First-principles data

baddeleyite (zirconium oxide), Ta_Zr–N_O complex, energetically preferred configuration in each charge state; HSE (remark: the supercell may bias an open shell's anisotropy; not checked against measurements); formation energy shift per percent of tensile biaxial (001) strain, q = -1, at EF = EV: -4 meV/%; strain sensitivity of the charged-state formation energy at the VBM, q = -1, uniaxial tensile stress along [100], signed per unit tensile strain: -32 meV/%
subsurface C interstitial at the Rh(211) stepped surface, C in its lowest-energy position at depths up to 2.15 Å, 1.4 atoms nm⁻²; r2SCAN+rVV10 on rescaled rev-vdW-DF2 geometries (remark: the same calculation in rev-vdW-DF2 missed its lab check on pure metals; the slab may have a lower magnetic state); E_abs (C reference: CH4(g) − 2 H2(g), exothermic if < 0): 1.77 eV; E − E(C on surface): 0.76 eV
non-crystalline In–Ga–Zn oxide with [In]:[Ga]:[Zn] = 3:1:1, O atom (bonded to 3 In; 3.49 Å from the defect) at an O vacancy holding one H (charge -1; as H on metal; the missing O was bonded to 4 In; nearest metals In at 2.2 Å, In at 2.3 Å, In at 2.5 Å, In at 2.6 Å and Ga at 3.5 Å); LAK on r2SCAN geometries (remark: such values missed their lab check; a learned potential made the glass; it may ionize in a larger cell; metals trap two of the electrons, and in HSE06 such forms are almost never as stable as charge +1); ¹⁷O quadrupolar coupling constant C_Q: 5.13 MHz
W(NtBu)2(NMe2)2 adsorbed on bare Si0.5Ge0.5(100), with buckled dimers (p(2×2)), 0.41 intact molecules per nm²; r2SCAN+rVV10 (remark: partly dissociated, with a bond stretched by over 18%; one random arrangement of the alloy); closest bonding distance of adsorbate W to surface Ge: 2.68 Å; closest bonding distance of adsorbate N to surface Si: 1.80 Å; largest Δr(W–N) upon adsorption: 0.439 Å; largest Δr(C–N) upon adsorption: 0.068 Å
alpha-Al2O3 (R-3c), Mg on Al's site next to Si on Al's site, charge +1, spin 1/2, about C1 symmetry, nucleus: O with 3 Al at 1.87 to 2.05 Å and 1 Mg at 2.33 Å, with the most spin; HSE; ¹⁷O isotropic hyperfine coupling constant: -49.8 MHz; ¹⁷O dipolar hyperfine coupling T (A∥ = a_iso + 2T): -110 MHz; eQV_zz/h at the ¹⁷O nucleus: -12.0 MHz; η_EFG: 0.22; spin-up minus spin-down electron count in the atom's Voronoi cell: 0.705 electrons; integrated s spin density inside the atomic PAW sphere: 0.011 electrons
non-crystalline In–Ga–Zn oxide with [In]:[Ga]:[Zn] = 2:1:3, O atom (bonded to 2 Ga and 2 Zn at 1.81 to 2.20 Å), melt-quench model no. 4, without defects; r2SCAN with semicore states (remark: such values missed their lab check; a learned potential made the glass); ¹⁷O quadrupolar coupling constant C_Q: 3.74 MHz
C-type yttrium(III) oxide, Ge_Y–Al_Y complex, charge 0, spin 1/2, on the Y site with 6 O at a mean 2.28 Å and the Y site with 6 O at a mean 2.28 Å, about C1 symmetry, nucleus: O with 1 Ge at 1.82 Å and 2 Y at 2.25 to 2.32 Å, 1.82 Å from the atom with the most spin; HSE (remark: this charge is never the stable one); integrated p spin density inside the atomic PAW sphere: 0.070 electrons
indium gallium oxide (amorphous, 1 In per 2 Ga), Ga atom (bonded to 5 O; to 4 O without the defect; 2.13 Å from the defect) at an O vacancy holding one H (charge -1; as H on metal; the missing O was bonded to 3 Ga; nearest metals Ga at 1.9 Å, Ga at 2.1 Å, Ga at 2.4 Å, Ga at 2.7 Å and Ga at 3.4 Å); HSE06 on r2SCAN geometries (remark: such values missed their lab check; a learned potential made the glass; it may ionize in a larger cell; metals trap two of the electrons, and in HSE06 such forms are almost never as stable as charge +1; the sign means little, as η is near 1); ⁷¹Ga QCC (C_Q): -16.3 MHz
acid hydrolysis of the Si–N bond of Si(NH2)2-NH in the Si(NH2)2NH(SiH2NH)3 ring (silicon nitride cluster model) with H3O⁺ in aqueous solution, 3 added explicit waters, c(etchant) = 1 mol/L, along the associative path; LC-ωPBE-D3(BJ)/SMD//B3LYP-D4 (remark: this method missed its lab check; the change with temperature is unreliable; probably overstates the barrier, as another protonated group would leave first; ωB97M-V's Si-N barriers are far below those from measured etch rates); log₁₀(k_TST/s⁻¹) per bond (80 °C, [etchant] = 1 M): 2.7; log₁₀(k_TST/s⁻¹) per bond (160 °C, [etchant] = 1 M): 4.5
reaction MoH2Cp2* → MoH2(cyclo[CCHCHCHCH])(Cp)* + H* on Mo(321) precovered with 10.8 O per nm², surface cell area 1.67 nm²; harmonic transition-state theory on RPBE//rev-vdW-DF2 (remark: an adsorbate's ring lies on the surface, and has nearly left its metal; an adsorbed state may be short-lived; it may split as it lands; the barrier may be too low, as DFT didn't follow the whole path; the path may rise further; only an estimate, as no saddle converged; may be too fast, as any rise to the separated fragments isn't counted; the reactant is unbound in this method, so this means little); log₁₀ of the forward rate constant kf (s⁻¹) at 200 °C: 9.7; log₁₀ of the forward rate constant kf (s⁻¹) at 300 °C: 10.2; log₁₀ of the forward rate constant kf (s⁻¹) at 400 °C: 10.5
GaN(10-10), with one NH2 on each top Ga and one H on each top N, after replacing 1.0 NH2 per nm² by Br, reaction NH2(surface) + 1/2 Br2(g) → Br(surface) + 1/2 N2(g) + H2(g), 0.99 nm² cell; HSE06//r2SCAN+rVV10 (remark: not checked against measurements); integral reaction energy at this coverage, averaged from zero coverage: -0.62 eV
gaseous Sb(NCO)3, name: tris(isocyanato)antimony; binary-encounter-Bethe (BEB) theory on Hartree-Fock orbitals with an ωB97M-V threshold (remark: not checked against measurements); E(σ_max) for electron-impact ionization: 91 eV
S at the coincidence boundary between Cu (111) and W (110), most compressed Cu site substituted, 1.11 nm² of interface per solute atom, supercell of 10:8 surface unit cells, rotated 5.3°, strain on W -0.3% and -2.3%; r²SCAN (remark: not checked against measurements; an idealized interface, with no sites tried inside the W); E_seg vs. substitutional solute in bulk Cu (E_seg < 0: segregation favored): -0.08 eV
2H-aluminum nitride, v_Al–C_N complex, μ_tot(q = 0) = 0 μB, μ_tot(q = -1) = 1 μB, q = -1 in a metastable atomic configuration; HISS (remark: it has rearranged away from the named sites; one charge is never the lowest (negative U); the same atoms are lower as another defect; such values missed their lab check); vertical emission energy for radiative electron capture at charge state 0: 1.07 eV; vertical electron photoionization energy of the defect in charge state -1: 3.14 eV; classical (Franck-Condon) emission energy for radiative hole capture at charge -1: 3.48 eV; vertical photoionisation energy for hole release from charge state 0: 5.54 eV
amorphous Ga2O3, Ga atom (neighbours O at 1.82, 1.84 and 1.87 Å; H at 1.53 Å; nearest metal Ga at 3.05 Å; 1.53 Å from the defect) at an O vacancy holding one H (charge -1; as H on metal; the missing O was bonded to 3 Ga; nearest metals Ga at 1.9 Å, Ga at 1.9 Å, Ga at 2.0 Å, Ga at 2.6 Å and Ga at 3.2 Å); LAK ΔSCF on r2SCAN geometries (remark: not checked against measurements; a learned potential made the glass; metals trap two of the electrons; without the cell's charged background, about 0.2 eV higher per unit of positive charge); Ga 2p core-level binding energy shift relative to the Ga average in the defect-free film: 0.01 eV
luzonite Ga3AlAs4, Cd_Ga defect, ordered alloy; r2SCAN with HSE06 band edges + a hydrogenic model with r2SCAN's band mass (remark: this method missed its lab check); acceptor ionization energy (−1/0): 0.04 eV; trap depth Ec − Et (−1/0): 1.63 eV
InGaZnO4 (amorphous, quench rate = 270 K/ps), Zn atom (bonded to 5 O; 2.52 Å from the defect) at two interstitial H from a split H2 (charge 0; as one H on metal and a hydroxyl; the metals nearest to either H are Zn at 1.7 Å, In at 2.1 Å, Zn at 2.5 Å, Zn at 2.5 Å and In at 2.7 Å); r²SCAN (remark: such values missed their lab check; a learned potential made the glass); ⁶⁷Zn quadrupolar coupling constant C_Q: 22.8 MHz; quadrupolar asymmetry: 0.78
monoclinic HfO2 (P21/c), C on O's site next to interstitial Cu, charge 0, spin 1/2, on the O site with 4 Hf at a mean 2.20 Å, about C1 symmetry, nucleus: Cu with 1 C at 1.87 Å, 2 O at 1.91 to 1.98 Å and 3 Hf at 2.59 to 2.72 Å, part of the defect, 1.87 Å from the atom with the most spin; r2SCAN on HSE06 geometries (remark: not checked against measurements; the sign means little, as η is near 1); CQ(⁶³Cu): 46.6 MHz
MgZn3Se4 (P-43m), Sb_Zn defect, ordered alloy; HSE; free-to-bound emission linewidth at 300 K (hole capture in charge state 0): 0.48 eV
vapor-phase oxidative addition (OA) step MoI4 + HI → MoHI5; CCSD(T)//ωB97X-D3(BJ) (remark: the same calculation in ωB97M-V missed its lab check on transition metals' reaction enthalpies); H(products) − H(reactants) at 298 K: 68.9 kJ mol⁻¹
Si (P63/mmc), O on Si's site at the I3 (T2) stacking fault on (0001), charge 0, relative to its site in the bulk; PBEsol on rescaled r2SCAN geometries (VASP) (remark: not checked against measurements); site energy at 1.2 Å from the fault center (hexagonal stacking): 0.036 eV; segregation energy in a cubic-stacked layer 2.0 Å from the fault centre: 0.021 eV
aqueous conversion of [La(HO2)2(OH)(H2O)3] (roughly dodecahedral, singlet, ligand bound by 2 O and 2 OH, protonated at coordinated O ×2) to [La(HO2)2(OH)(H2O)5] (capped square antiprismatic, singlet, ligand bound by 1 O and 2 OH, protonated at coordinated O ×2), balanced by liquid water; ligand, in any protonation state: peroxide; LC-ωPBE-D3(BJ)/SMD//B3LYP-D4 with no outer waters (remark: not checked against measurements); ΔG°(25 °C): 29.1 kJ mol⁻¹
amorphous In-Ga-Zn oxide (In:Ga:Zn = 3:2:1), Ga atom (neighbours O at 1.83, 1.83, 1.86 and 1.92 Å; nearest metal Zn at 2.90 Å; 2.47 Å from the defect) at interstitial H (charge +1; as a hydroxyl; nearest metals Ga at 2.5 Å, In at 2.6 Å, Ga at 2.6 Å, In at 2.7 Å and In at 2.8 Å); r²SCAN (remark: not checked against measurements; a learned potential made the glass; without the cell's charged background, about 0.2 eV higher per unit of positive charge; with the core hole its sign may differ); ΔEB(Ga 1s, initial state) with respect to the pristine-film Ga average: -0.11 eV; initial-state Ga 1s core-level binding energy shift relative to the same atom in the defect-free structure: 0.42 eV
am-In2O3, In atom (bonded to 7 O; 3.89 Å from the defect) at an O vacancy holding one H (charge -1; as H on metal; the missing O was bonded to 3 In; nearest metals In at 1.7 Å, In at 1.9 Å, In at 2.2 Å, In at 3.3 Å and In at 3.7 Å); HSE06 on r2SCAN geometries (remark: such values missed their lab check, which had only other elements; a learned potential made the glass; the structure isn't a minimum in HSE06; it may ionize in a larger cell; metals trap two of the electrons, and in HSE06 such forms are almost never as stable as charge +1; the sign means little, as η is near 1); C_Q (e²qQ/h) of ¹¹⁵In: 148 MHz
HfO2 in the polar orthorhombic Pca2_1 structure with Y replacing 12.5% and Ge replacing 6.25% of the cations, charge-balanced by vacancies on 3.12% of the O sites, zero external stress, random alloy modelled by one Hf26Y4Ge2O62 SQS; LDA (remark: not checked against measurements); mean electronic dielectric constant: 4.96
rutile germanium oxide, Rh_Ge defect, charge 0, spin 1/2, about D2h symmetry, nucleus: O with 2 Ge at 1.88 Å and 1 Rh at 1.93 Å, 1.93 Å from the atom with the most spin, mean of 2 alike; HSE; ¹⁷O isotropic hyperfine coupling constant: -7.31 MHz; ¹⁷O dipolar hyperfine coupling T (A∥ = a_iso + 2T): -15.5 MHz; eQV_zz/h at the ¹⁷O nucleus: 6.81 MHz; η_EFG: 0.31; spin-up minus spin-down electron count in the atom's Voronoi cell: 0.087 electrons; integrated s spin density inside the atomic PAW sphere: 0.001 electrons
monoclinic β polymorph of Ga2O3 (C2/m) with Ga-site As doping (site fraction 4.17%, dopant density 1.6×10²¹/cm³), periodic array of neutral dopants, site beside 6 O, at the undoped r2SCAN lattice, second-lowest competing form, moved to the site beside 4 O, site symmetry 1; r²SCAN (remark: not checked against measurements); energy relative to the preferred form with site symmetry m: 0.22 eV; average As nearest-neighbor distance: 1.930 Å; distance from As to its closest neighboring atom: 1.825 Å; maximum As–ligand bond length: 2.158 Å; displacement of the As atom from its ideal lattice site: 0.28 Å
bare rutile SnO2(110), ordered monolayer of the sulfonic acid C18H38O3S (R-SO3H → RSO3* + H*, R = octadecyl, H* on a surface anion); rev-vdW-DF2 (remark: not checked against measurements; sensitive to the slab's thickness; a small difference, which magnifies errors); ΔE per added molecule (2.33 → 3.11 molecules/nm², ΔE < 0 favorable): -3.2 eV
zinc-blende InAs (F-43m), La on In's site, neutral, 1e20 defects/cm³; HSE06 (partly with r2SCAN force constants) + T-matrix and Boltzmann transport (remark: the same calculation in r2SCAN missed its lab check; from a small supercell, whose images affect the defect strongly); phonon thermal conductivity kph at 300 K for a Casimir length of 20 nm: 2.67 W/(m K); phonon thermal conductivity kph at 300 K for a Casimir length of 100 nm: 4.85 W/(m K); phonon thermal conductivity kph at 300 K for a Casimir length of 1000 nm: 7.63 W/(m K)
TiSi (titanium monosilicide) (Pnma), (100) face, FeB-type, b < c < a setting, slab thickness 19.5 Å, stepped termination, 4.99 × 7.26 Å surface cell, one of the two faces, Ti at a depth of 2.02 Å from the outermost atom; r²SCAN (remark: r2SCAN probably overstates the clean faces' magnetism); net Bader charge: 1.22 e; minimum Ti-Si distance: 2.528 Å; on-site magnetic moment m: 0.14 μB
zinc-blende GaAs (F-43m), Sn on As's site, charge +1, 2 unpaired electrons; r²SCAN (remark: rough, as its electronic state depends on the k-points); nearest-neighbor Sn–Ga distance: 2.54 Å; d(Sn–Ga) for the 2nd–4th nearest Ga atoms: 2.60 Å
adlayer of atomic N on Al/Cu-terminated η2-CuAl(001) (axes b < c < a), surface cell area 1.23 nm²; rev-vdW-DF2 (remark: the surface itself rearranges; lies above a mixture of thinner and denser layers in rev-vdW-DF2); electron work function at a surface coverage of 2.4 nm⁻²: 4.33 eV; Δq_Bader per adsorbate (mean, negative for electron gain) at 2.4 nm⁻²: -2.00 e; electron work function at a surface coverage of 4.1 nm⁻²: 4.31 eV; Δq_Bader per adsorbate (mean, negative for electron gain) at 4.1 nm⁻²: -2.01 e; electron work function at a surface coverage of 6.5 nm⁻²: 4.24 eV; Δq_Bader per adsorbate (mean, negative for electron gain) at 6.5 nm⁻²: -2.02 e